DFT results

r2SCAN predicts that GeHf₂N in P6₃/mmc, No. 194 has a real permittivity ε′ at 633 nm of -3.0 and an imaginary part of the dielectric constant at a wavelength of 633 nm of 17. r2SCAN gives Ru₃Sc₂Sn in P3̄m1, No. 164 a real permittivity ε′ at 633 nm of 11 and an imaginary part of the dielectric constant at a wavelength of 633 nm of 15. r2SCAN gives GaSb₂Zr₅ in I4/mcm, No. 140 a real permittivity ε′ at 633 nm of 0.18 and an imaginary part of the dielectric constant at a wavelength of 633 nm of 15. r2SCAN predicts that Ca₄Rh₇Sb₆ in Im3̄m, No. 229 has a real permittivity ε′ at 633 nm of -1.5 and an imaginary part of the dielectric constant at a wavelength of 633 nm of 19. r2SCAN predicts that CaIrPd in Imma, No. 74 has a real permittivity ε′ at 633 nm of -8.6 and an imaginary part of the dielectric constant at a wavelength of 633 nm of 21. r2SCAN gives Ca3Mg7Zn2 in R-3m a real permittivity ε′ at 633 nm of -14 and an imaginary part of the dielectric constant at a wavelength of 633 nm of 9.3. r2SCAN predicts that Y3Pd3Zn8 in Immm has a real permittivity ε′ at 633 nm of -10 and an imaginary part of the dielectric constant at a wavelength of 633 nm of 15. r2SCAN predicts that Al₂Ir₃Mn in P4/mmm, No. 123 has a real permittivity ε′ at 633 nm of 3.4 and an imaginary part of the dielectric constant at a wavelength of 633 nm of 17. r2SCAN gives Zr5Ru6Ga in Immm a real permittivity ε′ at 633 nm of 11 and an imaginary part of the dielectric constant at a wavelength of 633 nm of 22. r2SCAN predicts that BaGa₃Ir₂ in Cmcm, No. 63 has a real permittivity ε′ at 633 nm of -6.0 and an imaginary part of the dielectric constant at a wavelength of 633 nm of 14. r2SCAN gives BaMg2AgAu4 in R-3m a real permittivity ε′ at 633 nm of -14 and an imaginary part of the dielectric constant at a wavelength of 633 nm of 22. r2SCAN gives TaFeCo in Imma a real permittivity ε′ at 633 nm of -2.1 and an imaginary part of the dielectric constant at a wavelength of 633 nm of 27.